Computed values

We ran DFT-LDA on a 180°-twisted heterobilayer of MgBr2 atop ZrSe2 sliding from the stacking sequence AbC AcB to AbC BaC (sites lettered from the bottom, anions in capitals, strained to a common lattice) (remark: not checked against measurements) and found that its peak interlayer shear stress (out of AbC AcB stacking) is 330 MPa.
We ran rev-vdW-DF2 on two α-In2Se3-type In2S3 layers, the upper one fourfold side up and the lower one fourfold side down, sliding from AbBcA BaCcB to AbBcA CbAaC stacking (sites lettered from the bottom, anions in capitals) (remark: not checked against measurements; a layer's own planes slip at some shifts, so it may keep its form only by symmetry) and found that its peak interlayer shear stress is 388 MPa.